When tricarbonyl(1,3-cyclohexadiene)ruthenium adsorbed on a full inhibitor layer of bis(dimethylamino)dimethylsilane (bound by SiMe2(NMe2)2 + H* → SiC4H12N* + C2H7N; 2.1 per nm²), less one molecule per cell, on amorphous SiO2 with 4.1 OH/nm² (simulation cell cross-section 1.45 nm²) is calculated with optB88-vdW//r2SCAN+rVV10 (remark: not checked against measurements; one patch of a glass that a learned potential made; the reference layer relaxed to a lower form; the slab has a lower form), the molecular ΔE_ads (negative for binding) is -0.93 eV.